Computed values

| Compound | Method | Remark | Adsorption energy from the free atom (negative if bound) [eV] |
|---|---|---|---|
| a single Cu adatom on Cu(100) with a quarter monolayer of N | DFT (PBEsol) | the same calculation in r2SCAN+rVV10 missed its lab check on metal adatoms; the added element's arrangement is assumed | -3.058 |